Computed values

When the titanium hafnium aluminum carbide Ti3HfAl2C2 in P3m1 is calculated with hybrid DFT (HSE06), the bulk modulus K is 149 GPa.

When the potassium cadmium bromide K2CdBr4 in C2/m is calculated with DFT (PBEsol), the bulk modulus K is 15 GPa.

When Cd6SSeTe4 in P3m1 is calculated with DFT (PBEsol), the bulk modulus K is 45 GPa.

When the strontium nickel gallium germanide Sr2Ni2GaGe in P4mm is calculated with DFT (PBEsol), the bulk modulus K is 37 GPa.